AMSET without the carriers' screening of phonons (r2SCAN's bands fitted to HSE06's, with spin-orbit coupling) gives CsGaP2 (P212121) a hole mobility at 900 K (AMSET) of 1 cm2/V·s, a p-type PF_max (AMSET, 900 K) of 11.0 μW/(cm K²), a S (AMSET, p = 10¹⁹ cm⁻³, T = 900 K) of 654 μV K⁻¹, a peak p-type ZT at 900 K with an assumed lattice thermal conductivity of 0.80, a hole drift mobility along the second-best axis at T = 900 K from AMSET of 2 cm2/V·s and a polar optical phonon scattering rate of holes in the pure crystal at 900 K of 513.3 per ps.
AMSET without the carriers' screening of phonons (r2SCAN's bands fitted to HSE06's, with spin-orbit coupling) predicts that YGeSbTe4 (Pnma) (temperature: 900, bands: hse06, carriers: holes, doping: 19) has a hole mobility at 900 K (AMSET) of 26 cm2/V·s, a hole drift mobility along the second-best axis at T = 900 K from AMSET of 23 cm2/V·s, a POP share of the total hole scattering rate at 900 K (pure crystal) of 94 %, a polar optical phonon scattering rate of holes in the pure crystal at 900 K of 155.0 per ps, an AMSET carrier mobility at a p-type doping level of 10¹⁹ cm⁻³ and T = 900 K of 25 cm2/V·s and an electrical conductivity σ computed with AMSET for 10¹⁹ cm⁻³ hole doping at 900 K of 44 S/cm.
AMSET without the carriers' screening of phonons (r2SCAN's bands fitted to HSE06's, with spin-orbit coupling) predicts that BiGeTe3 (Cmc21) (temperature: 900, bands: hse06, carriers: holes, doping: 19) has a hole mobility at 900 K (AMSET) of 16 cm2/V·s, a hole drift mobility along the second-best axis at T = 900 K from AMSET of 15 cm2/V·s, a POP share of the total hole scattering rate at 900 K (pure crystal) of 92 %, a polar optical phonon scattering rate of holes in the pure crystal at 900 K of 168.4 per ps, an AMSET carrier mobility at a p-type doping level of 10¹⁹ cm⁻³ and T = 900 K of 15 cm2/V·s and an electrical conductivity σ computed with AMSET for 10¹⁹ cm⁻³ hole doping at 900 K of 42 S/cm.
AMSET without the carriers' screening of phonons (r2SCAN's bands fitted to HSE06's, with spin-orbit coupling) gives CuAu3Ga2Al2Te8 (P-4) (temperature: 900, bands: hse06, carriers: holes, doping: 19) a hole mobility at 900 K (AMSET) of 32 cm2/V·s, a hole drift mobility along the second-best axis at T = 900 K from AMSET of 31 cm2/V·s, a POP share of the total hole scattering rate at 900 K (pure crystal) of 94 %, a polar optical phonon scattering rate of holes in the pure crystal at 900 K of 92.6 per ps, an AMSET carrier mobility at a p-type doping level of 10¹⁹ cm⁻³ and T = 900 K of 28 cm2/V·s and an electrical conductivity σ computed with AMSET for 10¹⁹ cm⁻³ hole doping at 900 K of 45 S/cm.
AMSET without the carriers' screening of phonons (r2SCAN's bands fitted to HSE06's, with spin-orbit coupling) predicts that Pt2SnSiSe2 (R3) (temperature: 900, bands: hse06, carriers: holes, doping: 19) has a hole mobility at 900 K (AMSET) of 56 cm2/V·s, a hole drift mobility along the second-best axis at T = 900 K from AMSET of 56 cm2/V·s, a POP share of the total hole scattering rate at 900 K (pure crystal) of 89 %, a polar optical phonon scattering rate of holes in the pure crystal at 900 K of 54.2 per ps, an AMSET carrier mobility at a p-type doping level of 10¹⁹ cm⁻³ and T = 900 K of 47 cm2/V·s and an electrical conductivity σ computed with AMSET for 10¹⁹ cm⁻³ hole doping at 900 K of 76 S/cm.
AMSET without the carriers' screening of phonons (r2SCAN's bands fitted to HSE06's, with spin-orbit coupling) gives CuPt-ordered Ga2AsP (R3m) a hole mobility at 900 K (AMSET) of 58 cm2/V·s, a p-type PF_max (AMSET, 900 K) of 50.3 μW/(cm K²), a S (AMSET, p = 10¹⁹ cm⁻³, T = 900 K) of 425 μV K⁻¹, a peak p-type ZT at 900 K with an assumed lattice thermal conductivity of 1.47, a hole drift mobility along the second-best axis at T = 900 K from AMSET of 71 cm2/V·s and a polar optical phonon scattering rate of holes in the pure crystal at 900 K of 54.0 per ps.
AMSET without the carriers' screening of phonons (r2SCAN's bands fitted to HSE06's, with spin-orbit coupling) predicts that Na3HTe (P63/mmc) has a hole mobility at 900 K (AMSET) of 0.0 cm2/V·s, a p-type PF_max (AMSET, 900 K) of 4.2 μW/(cm K²), a S (AMSET, p = 10¹⁹ cm⁻³, T = 900 K) of 666 μV K⁻¹, a peak p-type ZT at 900 K with an assumed lattice thermal conductivity of 0.35, a hole drift mobility along the second-best axis at T = 900 K from AMSET of 0.0 cm2/V·s and a polar optical phonon scattering rate of holes in the pure crystal at 900 K of 1231.9 per ps.
AMSET without the carriers' screening of phonons (r2SCAN's bands fitted to HSE06's, with spin-orbit coupling) gives Si2TeS (P21) (temperature: 900, bands: hse06, carriers: holes, doping: 19) a hole mobility at 900 K (AMSET) of 8 cm2/V·s, a hole drift mobility along the second-best axis at T = 900 K from AMSET of 5 cm2/V·s, a POP share of the total hole scattering rate at 900 K (pure crystal) of 84 %, a polar optical phonon scattering rate of holes in the pure crystal at 900 K of 159.3 per ps, an AMSET carrier mobility at a p-type doping level of 10¹⁹ cm⁻³ and T = 900 K of 8 cm2/V·s and an electrical conductivity σ computed with AMSET for 10¹⁹ cm⁻³ hole doping at 900 K of 13 S/cm.
AMSET without the carriers' screening of phonons (r2SCAN's bands fitted to HSE06's, with spin-orbit coupling) predicts that LiTiRhSi (F-43m) (temperature: 900, bands: hse06, carriers: holes, doping: 19) has a hole mobility at 900 K (AMSET) of 9 cm2/V·s, a hole drift mobility along the second-best axis at T = 900 K from AMSET of 9 cm2/V·s, a POP share of the total hole scattering rate at 900 K (pure crystal) of 91 %, a polar optical phonon scattering rate of holes in the pure crystal at 900 K of 140.3 per ps, an AMSET carrier mobility at a p-type doping level of 10¹⁹ cm⁻³ and T = 900 K of 8 cm2/V·s and an electrical conductivity σ computed with AMSET for 10¹⁹ cm⁻³ hole doping at 900 K of 13 S/cm.
AMSET without the carriers' screening of phonons (r2SCAN's bands fitted to HSE06's, with spin-orbit coupling) predicts that Li2HfTiIr2GeSi (P-4m2) (temperature: 900, bands: hse06, carriers: holes, doping: 19) has a hole mobility at 900 K (AMSET) of 16 cm2/V·s, a hole drift mobility along the second-best axis at T = 900 K from AMSET of 19 cm2/V·s, a POP share of the total hole scattering rate at 900 K (pure crystal) of 98 %, a polar optical phonon scattering rate of holes in the pure crystal at 900 K of 118.9 per ps, an AMSET carrier mobility at a p-type doping level of 10¹⁹ cm⁻³ and T = 900 K of 15 cm2/V·s and an electrical conductivity σ computed with AMSET for 10¹⁹ cm⁻³ hole doping at 900 K of 24 S/cm.